Calculated properties

optB86b-vdW predicts that ZrSSe/SnS2 heterobilayer (top/bottom) in AbC/BaC stacking, upper layer S-Zr-Se bottom to top (stacking listed bottom to top, anions in uppercase, layers strained to a common in-plane lattice constant) (remark: not checked against measurements) has a potential step ΔV (upper minus lower vacuum) of -21.6 mV, an interlayer shear mode frequency in the rigid-layer approximation of 18.5 1/cm and a wavenumber of the rigid-layer breathing mode of 35.1 1/cm. rev-vdW-DF2 gives SnSSe (S-Sn-Se from the top) on GaSe in the AbbA AcB stacking (stacking listed bottom to top, anions in uppercase, layers strained to a common in-plane lattice constant) (remark: not checked against measurements) a potential step ΔV (upper minus lower vacuum) of -390.3 mV. optB86b-vdW predicts that a bilayer of GaSe-type GaInSe2 (Se-In-Ga-Se from the bottom) on GaSe-type GaInSe2 (Se-Ga-In-Se from the bottom) in AbbA BccB stacking (sites lettered from the bottom, anions in capitals) (remark: not checked against measurements) has a potential step ΔV (upper minus lower vacuum) of -12.0 mV, an interlayer shear mode frequency in the rigid-layer approximation of 12.5 1/cm, a wavenumber of the rigid-layer breathing mode of 23.8 1/cm and an atom-averaged electrostatic potential of the upper layer minus that of the lower layer of -12.3 mV. rev-vdW-DF2 predicts that a bilayer of GaSe-type GaInS2 (S-Ga-In-S from the bottom) on GaSe in AbbA AbbA stacking (stacking listed bottom to top, anions in uppercase, layers strained to a common in-plane lattice constant) (remark: not checked against measurements) has a potential step ΔV (upper minus lower vacuum) of -297.4 mV. rev-vdW-DF2 gives a bilayer of PtSSe (Se-Pt-S from the bottom) on SnS2 in AbC CaB stacking (sites lettered from the bottom, anions in capitals, strained to a common lattice) (remark: not checked against measurements) a potential step ΔV (upper minus lower vacuum) of -762.8 mV. rev-vdW-DF2 gives a bilayer of GaSe-type GaInSe2 (Se-In-Ga-Se from the bottom) on ZrSe2 midway between AbC AccA and AbC BaaB stacking (sites lettered from the bottom, anions in capitals, strained to a common lattice) (remark: not checked against measurements) a potential step ΔV (upper minus lower vacuum) of 279.8 mV. HSE06-D3(BJ) on r2SCAN+rVV10 geometries gives a 6-layer stack of BN in Ab Bc Ab Ca Ab Bc stacking (atomic planes listed from the bottom, A/B/C for anions and a/b/c for cations) (remark: not checked against measurements) a potential step ΔV (upper minus lower vacuum) of 108.6 mV and a 2D sheet polarization normal to the plane (positive toward the top) of 0.962 pC/m.